First-principles data

formula, functional, remark, "log10 per-collision reaction probability (HPL, 100 °C)", "log10 per-collision reaction probability (HPL, 200 °C)", "log10 per-collision reaction probability (HPL, 300 °C)", "log10 per-collision reaction probability (HPL, 400 °C)"
the gas-phase ligand exchange Si(CH3)3(N(CH3)2) + AlCl3 → SiCl(CH3)2(N(CH3)2) + Al(CH3)Cl2, transition-state theory with Eckart tunneling on ωB97M-V//ωB97X-D3(BJ), not checked against measurements; the pair may be trapped as a complex, -13.8, -12.2, -11.1, -10.4
gas-phase oxidative-addition pathway from PtCl₂(CO) + HCl to PtHCl₃(CO), transition-state theory with Eckart tunneling on ωB97M-V//ωB97X-D3(BJ), this method missed its lab check on rates; may be far slower at low pressure, -6.4, -5.8, -5.5, -5.2